| Crystal | Space group | Case | Theory | Remark | Result | experiment |
|---|---|---|---|---|---|---|
| Ti (titanium) | P6_3/mmc, No. 194 | (11-29) face, stepped surface with (0001) terraces, unreconstructed | RPBE on rescaled PBEsol geometries | not checked against measurements | vacuum work function 3.53 eV | Ti (hcp, P63/mmc): work function 4.33 eV |
| Ir (iridium) | Fm-3m, No. 225 | decohesion at a (111) layer of interstitial hydrogen atoms, 15.63 H nm⁻² = 1 H per 2D primitive cell, cell charge q = 0, layer spacing d = 2.22 Å at the cut, H-bearing surface relaxed after cleavage | r²SCAN | - | vacuum work function (of the face with H) 5.55 eV | - |
| CuAu | P4/mmm, No. 123 | (110) face, L1₀, relaxed 1×1 slab of 17.1 Å, cleavage across a 1.42 Å interlayer gap, one surface Cu, the opposite surface Au | r²SCAN | - | vacuum work function (on the side cut with Cu outermost) 4.18 eV; vacuum work function (on the side cut with Au outermost) 5.06 eV | - |
| PtSi (platinum silicide) | Pnma, No. 62 | (011) face, MnP-type, lattice axes b < a < c, slab thickness 15.4 Å, relaxed 1×1, cut between layers separated by 1.03 Å, Si outermost on each side | r²SCAN | in r2SCAN the structure is unstable, or nearly so, even before it's strained | vacuum work function 4.99 eV | PtSi (Pnma): work function 4.97 eV |
| Co | P63/mmc | (6-1-50) surface, unreconstructed, terrace ending in a close pair of planes, vicinal to (10-10), lowest-energy edge termination in PBEsol, whose least coordinated atom is Co with 7 neighbours | RPBE on rescaled PBEsol geometries | not checked against measurements | vacuum work function 4.39 eV | Co (hcp, P63/mmc): work function 5 eV |
| Ni | Fm-3m | (7 -1 1) surface, unreconstructed, vicinal to (100) | GGA-PBEsol | not checked against measurements | vacuum work function 4.93 eV | - |
| Pt (platinum) | Fm-3m, No. 225 | (7 -1 1) surface plane, stepped surface with (100) terraces, unreconstructed | RPBE on rescaled PBEsol geometries | not checked against measurements | vacuum work function 5.44 eV | - |
| TiSi | Pnma | (100) surface, FeB-type structure, axes b < c < a, 19.5 Å slab, with a stepped cut in a cell of 4.99 × 7.26 Å | r²SCAN | r2SCAN probably overstates the clean faces' magnetism | vacuum work function (the lower of its 2 distinct values) 3.30 eV; vacuum work function (the higher of its 2 distinct values) 4.97 eV | - |